Calculated properties

pyrochlore La₂Ir₂O₇ | r²SCAN | electrons per atom (filled shells, O 2p) 4.8 | band centre from the Fermi level (filled shells, O 2p) -4.38 eV
orthorhombic RbMg₂Cl₅ (space group Cmcm) | r2SCAN+rVV10 | mean Bader basin volume (Rb) 25.1 Å³ | mean Bader basin volume (Mg) 5.7 Å³ | mean Bader basin volume (Cl) 30.9 Å³
trigonal RbYNiCl₆ (space group P312) | r2SCAN+U+rVV10 | energy above hull 50 meV/atom | density 2.77 g/cm³
orthorhombic KCuPuSe₃ (space group Cmcm) | HSE06 | theoretical least direct gap 1.15 eV
monoclinic Y₂PdCu₂ (space group C2/m) | r²SCAN | colour CIELAB (L*) 78 | colour CIELAB (a*) 4 | colour CIELAB (b*) 6 | colour CIELAB (C*) 7
Tl5GaI6 (space group C2/m) | r2SCAN+rVV10 | volume 40.7 Å³ per atom
tetragonal LaNbO₄ | r²SCAN | distance to the next valence band 0.00 eV
triclinic C₉H₁₂N₂O₃ (space group P1̄) | r2SCAN+rVV10 | mean electron mass 9.20 electron masses